Simulation summary

According to r²SCAN, Ta2NbP in Cmcm has an atomic volume of 16 A^3/atom.

At the r²SCAN+rVV10 level, the (010) surface of CoPSe in #29 (slab thickness = 11.1 Å) shows an electron affinity (EA) of 4.7 eV.

At the BEEF-vdW level, OSc<sub>4</sub>Y in #63 shows a near-Fermi-level density of states (DOS, window half-width ≈ 0.4 eV) of 1.167 states/eV per atom.

At the r²SCAN level, Al<sub>4</sub>Ir<sub>3</sub>Rh in #139 shows a cell parameter a of 4.228 Å and a unit cell dimension c of 11.96 Å.

According to GGA-PBEsol, V<sub>Zn</sub>[0] (12-fold site) in Ag<sub>2</sub>NiZn<sub>5</sub> in #139 (32-atom simulation cell, with respect to the elemental phases) has an E<sub>f</sub> of 0.2 eV.

According to HSEsol, the (001) surface of Cu<sub>4</sub>MgP<sub>2</sub> in #136 (slab thickness = 5.6 Å) has a near-Fermi-level density of states (DOS, window half-width ≈ 0.2 eV) of 0.192 states/eV per atom.

According to mBEEF, Al<sub>6</sub>Cr<sub>4</sub>Fe in #71 (remark: not the ground state) has a net magnetic moment μ of 1.2 μB/atom.

At the PBEsol+DMFT level, the (10-10) surface of MnNi5 in P-62m (3.7 Å film) shows a long-time d-shell moment in the paramagnet (maximum over sites) of 3.654 Bohr magnetons and a maximum equal-time d-shell moment of 3.778 Bohr magnetons.

According to HSE06+D3(BJ), N<sub>i</sub>[0] in Sb<sub>8</sub>Te<sub>3</sub> in #12 (33-atom supercell) has a near-Fermi-level density of states (DOS, window half-width ≈ 0.4 eV) of 0.170 states/eV per atom.

According to GGA-PBEsol, a neutral Pd vacancy (site 3 of 3) in Sr2Pd4GeAs3 in P-4m2 (30-atom cell, from the pure elements) has an E<sub>f</sub> of 1.4 eV.

At the HSE level, a (101) film of Sr3Ca4 (about 9 Å thick ({710} on the underlying cubic axes), with Y for the outermost Ca) (remark: doubtful: this k-mesh is coarse for a metal) shows a work function Φ of 2.8 eV.

At the HSE level, NiAgBi2 in P-3m1 shows a theoretical bandgap energy of 0.0 eV.

According to HSE, a neutral Ga vacancy (site 5 of 5) in Ga5Al2As6Sb in R3m (42-atom cell, from the pure elements) (remark: doubtful: it includes the strain energy of another functional's geometry) has an E<sub>f</sub> of 4.2 eV.

At the r²SCAN level, CSi<sub>7</sub> in #121 shows a cell parameter a of 5.177 Å, a unit cell dimension c of 10.25 Å, a mass per unit volume of 2.522 g/cm^3, a ⟨d<sub>NN</sub>⟩ of 2.097 Å and a smallest interatomic separation of 1.947 Å.

According to HSEsol, a thin film exposing the (101) face of Bi<sub>2</sub>SiTi<sub>4</sub> (around 9 Å in thickness, indices relative to the ordered structure's axes, outermost Ti exchanged for Hf) has a theoretical bandgap energy of 0.0 eV.

According to GGA-PBEsol, Ga<sub>Mg</sub>[0] in Cu<sub>2</sub>GaMg<sub>3</sub>Y<sub>3</sub> in #157 (27-atom supercell) has a near-Fermi-level density of states (DOS, window half-width ≈ 0.4 eV) of 0.685 states/eV per atom.